First-principles data

PtPdSi in F-43m
functional: HSE06
formation energy: -0.82 eV per atom

ScGa2N3 in #44
functional: LDA
remark: doubtful: it includes the strain energy of another functional's geometry
formation energy: -1.05 eV per atom

Zn6S5Te in #8
functional: vdW-DF
remark: doubtful: it includes the strain energy of another functional's geometry
formation energy: -0.83 eV per atom

Nb4Rh4SbP3 in #215
functional: r2SCAN+rVV10
formation energy: -0.47 eV per atom

PdNiGe in P4/nmm
functional: HSE06
formation energy: -0.58 eV per atom

AgCu6In in #187
functional: HSE06
formation energy: 0.00 eV per atom

Ca2CuSi in #225
functional: r2SCAN
formation energy: -0.24 eV per atom

Pb2GeSi7 in #160
functional: SOGGA
remark: doubtful: it includes the strain energy of another functional's geometry
formation energy: 0.28 eV per atom

Ta2ZrTiN4 in #156
functional: SCAN
remark: doubtful: it includes the strain energy of another functional's geometry
formation energy: -1.54 eV per atom

RbLiWO4 in I-4
functional: r2SCAN+D3(BJ)-ATM
formation energy: -2.41 eV per atom

PtAl4Ge in P4/mmm
functional: mBEEF
formation energy: -0.52 eV per atom

Li2CuAs in #194
functional: vdW-DF3-opt1
formation energy: -0.53 eV per atom